First-principles data

- monoclinic HfO2(010) slab contacted on both sides by TiN(001), interstitial O (2.1 Å into the monoclinic HfO2(010) from the electrode's outer plane; nearest its centre are O at 0.0 Å, Hf at 2.1 Å and Hf at 2.2 Å) in a stack: PBEsol on r2SCAN geometries (remark: atoms' shifts narrowly missed their lab check; one small model of the interface; the stack has a lower, rebuilt form; includes a wider rearrangement of the stack; atoms move off their sites) initial-state O 1s binding-energy shift caused by the defect (one atom 2.8 Å from the defect's centre, the higher in value of 2 sorts there) 0.77 eV, initial-state N 1s binding-energy shift caused by the defect (one atom 2.8 Å from the defect's centre) -0.05 eV, initial-state O 1s binding-energy shift caused by the defect (one atom 2.9 Å from the defect's centre) 0.08 eV, initial-state N 1s binding-energy shift caused by the defect (one atom 2.9 Å from the defect's centre) 0.02 eV, initial-state N 1s binding-energy shift caused by the defect (one atom 3.0 Å from the defect's centre) 0.38 eV, initial-state O 1s binding-energy shift caused by the defect (one atom 3.0 Å from the defect's centre) -0.49 eV
- amorphous SiO2 on amorphous InGaZnO4 (model 2), O vacancy with added NH (charge 0; 6.3 Å into the amorphous SiO2 from the interface; nearest its centre are H at 0.5 Å, N at 0.5 Å and Si at 1.9 Å) in a stack: PBEsol on HSE06 geometries (remark: atoms' shifts narrowly missed their lab check; one small model of the interface) initial-state O 1s binding-energy shift caused by the defect (one atom 3.1 Å from the defect's centre) -0.01 eV, initial-state Si 2p binding-energy shift caused by the defect (one atom 3.1 Å from the defect's centre) -0.01 eV, initial-state O 1s binding-energy shift caused by the defect (one atom 3.2 Å from the defect's centre) 0.00 eV, initial-state Si 2p binding-energy shift caused by the defect (one atom 3.2 Å from the defect's centre) -0.01 eV, initial-state O 1s binding-energy shift caused by the defect (mean over 2 atoms 3.3 Å from the defect's centre) -0.02 eV, initial-state Si 2p binding-energy shift caused by the defect (one atom 3.5 Å from the defect's centre) -0.06 eV
- SiO2 on Si(001) (model 4), Si dangling bond (backed by three O) (charge 0; spin moment 1 μB; 3.3 Å into the amorphous SiO2 from the interface; nearest its centre are Si at 0.0 Å, O at 1.6 Å and O at 1.6 Å) in a stack: PBEsol on HSE06 geometries (remark: atoms' shifts narrowly missed their lab check; one small model of the interface) initial-state O 1s binding-energy shift caused by the defect (mean over 2 atoms 3.4 Å from the defect's centre) 0.01 eV, initial-state O 1s binding-energy shift caused by the defect (one atom 3.5 Å from the defect's centre) 0.01 eV, initial-state O 1s binding-energy shift caused by the defect (one atom 3.6 Å from the defect's centre) 0.01 eV, initial-state O 1s binding-energy shift caused by the defect (one atom 3.9 Å from the defect's centre) 0.01 eV, initial-state O 1s binding-energy shift caused by the defect (mean over 2 atoms 4.0 Å from the defect's centre) 0.00 eV, initial-state O 1s binding-energy shift caused by the defect (one atom 4.1 Å from the defect's centre) 0.02 eV
- SiO2 on 4H-SiC(0001) and (000-1), Si dangling bond (backed by three O) (charge -1; 4.7 Å into the amorphous SiO2 from the interface at the Si face (0001) of 4H-SiC; nearest its centre are Si at 0.0 Å, O at 1.7 Å and O at 1.7 Å) in a stack: PBEsol on HSE06 geometries (remark: atoms' shifts narrowly missed their lab check; one small model of the interface) initial-state O 1s binding-energy shift caused by the defect (one atom 3.1 Å from the defect's centre) -0.78 eV, initial-state O 1s binding-energy shift caused by the defect (one atom 3.5 Å from the defect's centre) -0.88 eV, initial-state O 1s binding-energy shift caused by the defect (one atom 3.6 Å from the defect's centre, the 3rd highest in value of 3 sorts there) -0.87 eV, initial-state O 1s binding-energy shift caused by the defect (one atom 3.6 Å from the defect's centre, the 2nd highest in value of 3 sorts there) -0.74 eV, initial-state O 1s binding-energy shift caused by the defect (one atom 3.6 Å from the defect's centre, the highest in value of 3 sorts there) -0.66 eV, initial-state O 1s binding-energy shift caused by the defect (one atom 3.7 Å from the defect's centre) -0.82 eV